A freestanding sheet of cobalt bromide (-1.5% biaxial strain in its plane) was studied in HSE06, where its electron affinity equals 3.8 eV.
A freestanding sheet of PbSc2Te4 was studied in HSEsol, where its electron affinity equals 4.4 eV.
Within r2SCAN+D4, a freestanding sheet of Bi5SbS9 (remark: doubtful) is found to have an electron affinity of 5.2 eV.
Within PBE, a freestanding sheet of germanium(IV) sulfide is found to have an electron affinity of 4.3 eV.
Within PBEsol, a freestanding sheet of W2Se3S is found to have an electron affinity of 3.7 eV.
Within PBEsol, a freestanding sheet of In2TeSe (+1% uniaxial strain in its plane, at right angles to a shortest lattice vector) (remark: doubtful) is found to have an electron affinity of 4.2 eV.
A sheet of Cd3ZnCl8 was studied in HSE06@PBE, where its electron affinity equals 3.1 eV.
Within PBEsol, a freestanding sheet of SnZnSe2 (remark: doubtful) is found to have an electron affinity of 4.1 eV.
A freestanding sheet of WMoSe4 was studied in PBE, where its electron affinity equals 5.0 eV.
Within WC, a freestanding sheet of W2MoS5Se (remark: doubtful) is found to have an electron affinity of 4.2 eV.
Within WC, a freestanding sheet of tin monoselenide (-1% biaxial strain in its plane) is found to have an electron affinity of 3.5 eV.
Within vdW-DF-cx, a freestanding sheet of Ba2SnGeSe4 (on the lattice of Ba2SnGeS4) (remark: doubtful) is found to have an electron affinity of 2.3 eV.
A freestanding sheet of HfSSe (+0.5% biaxial strain in its plane) was studied in r2SCAN (remark: doubtful), where its electron affinity equals 4.9 eV.
Within PBE, a freestanding sheet of tungsten telluride (+1.6% uniaxial strain in its plane, at right angles to a shortest lattice vector, other dimensions held) is found to have an electron affinity of 3.8 eV.
A freestanding sheet of Ga4TeSeS2 was studied in PBE (remark: doubtful), where its electron affinity equals 3.9 eV.
Within r2SCAN, a freestanding sheet of WMoTe4 (-0.8% biaxial strain in its plane) is found to have an electron affinity of 3.7 eV.